DFT results

DFT (LDA) run on GeSi5N8 (space group I-4), neutral Si vacancy (site 2 of 2), 28-atom cell finished: net spin magnetization integrated over the cell = 4 Bohr magnetons, largest on-site spin moment = 0.253 Bohr magnetons